Simulation summary

Q: What does r²SCAN on HSE06 geometries give for Sn on Ga's site next to interstitial H in wurtzite GaN in P63mc (charge +1, spin 1/2, about Cs symmetry, nucleus: Ga with 4 N at 1.93 to 1.96 Å, 3.23 Å from the atom with the most spin, mean of 2 alike) (remark: this charge is never the stable one; the isotropic part lacks core polarization; in a test radical the isotropic part was over 25% off the all-electron value)?
A: The isotropic ⁶⁹Ga hyperfine coupling a is -11.3 MHz and the axial ⁶⁹Ga hyperfine coupling b (A∥ = a + 2b) is -0.54 MHz.